formula  symmetry  method  static dielectric constant κ
triclinic copper nickel oxide (CuNi9O10)  P-1, #2  r2SCAN+U and HSE06  12.3
tetragonal hafnium iron platinum antimonide (Hf2FePtSb2)  I-42d, #122  DFT-r2SCAN  25.9